With PBE0-D3(BJ) on r2SCAN+rVV10 geometries, we obtain for one Ar atom in amorphous LaAlO3 (at one cell's bottleneck, in a ring of 3 Al, 2 La and 5 O atoms, centred 1.95 Å from the nearest atom of the undisturbed glass, closest contact Ar to O 2.56 Å) (remark: not checked against measurements; a learned potential made the glass; bonds of the glass change) a permeation barrier (highest point on the lowest-barrier path through the glass, relative to the free gas) of 2.71 eV and a bottleneck energy of the easiest diffusion path through the glass, relative to the most stable site of 1.89 eV.
With r2SCAN+rVV10, we obtain for tetragonal Al:ZrO2 (space group P42/nmc) with 12.5% Al on the cation sublattice, 3.12% compensating vacancies on the O sublattice and sequential dopant filling of adjacent cation layers perpendicular to the polar phase's c axis (no external stress, supercell composition Zr28Al4O62) an effective coordination number of Al of 4.1, a mean bond distance of Al to its bonded neighbours of 1.808 Å, an effective coordination number of Zr of 6.6, a mean bond distance of Zr to its bonded neighbours of 2.147 Å, an effective coordination number of O of 3.0 and a mean bond distance of O to its bonded neighbours of 2.082 Å.
Calculations on the aqueous cleavage of the Ge-O bond of Ge(SiH3)3-OH (a cluster model of SiGe) by HF with H3O⁺ (3 further explicit waters, etchant at 1 mol/L, its parts already together, associative path) with B3LYP-D4/C-PCM (remark: this method missed its lab check; rough, as its top isn't a saddle) yield a Gibbs free energy at 25 °C of the upper point relative to the lower point (points taken from the ωB97M-V barrier) of 32.4 kJ mol⁻¹.
With CCSD(T)//ωB97X-D3(BJ), we obtain for the gas-phase ligand exchange RuF5 + SiH2I2 → RuF4I + SiH2FI (remark: not checked against measurements) a reaction enthalpy ΔHr (298 K) of -189.9 kJ mol⁻¹.
With transition-state theory on HSE06-D3(BJ)//r2SCAN+rVV10, we obtain for the reaction Ga(C2H5)3(g) → Ga(C2H5)2* + C2H5* (dissociative adsorption; Ga(C2H5)2 goes to the Sb atom and C2H5 to the In atom) at two bonded surface atoms (bare In and bare Sb) on clean (110) surface of InSb (periodic surface cell, 1.80 nm²) (remark: r2SCAN+rVV10 missed its lab check on barriers) a log10 of the rate coefficient in s⁻¹ for crossing the barrier out of the adsorbed state at 300 °C of 9.7, a log10 of the rate coefficient in s⁻¹ for crossing the barrier out of the adsorbed state at 400 °C of 10.0 and a log10 of the rate coefficient in s⁻¹ for crossing the barrier out of the adsorbed state at 500 °C of 10.3.
With PBE0-D3(BJ) on r2SCAN+rVV10 geometries, we obtain for the reaction Si-H + HBr → Si-Br + H2 of one molecule with one Si-H bond in hydrogenated amorphous silicon carbonitride (SiCN:H) with 21% H (modelled as Si46N32C26H28) (mean over 3 typical bonds) (remark: the same calculation in r2SCAN+rVV10 missed its lab check on reaction energies; the glass is a bond-switching model; this glass's gap and easiest reactions may be those of defects; many such bonds gave no path) an overall reaction energy from the separated molecule and glass to the reacted glass and gaseous by-product (negative if exothermic) of -0.81 eV.
Calculations on ceric oxide (Fm-3m) (fluorite structure) with r2SCAN meta-GGA yield an O Bader charge (4 Ce, 6 O coordination) of -1.19 e.
With CCSD(T)//ωB97X-D3(BJ), we obtain for gaseous Htriaz (name: 1,3-diisopropyltriazene) (remark: more diffuse functions might bind the anion more; the ion is at best metastable) an adiabatic EA of -0.61 eV.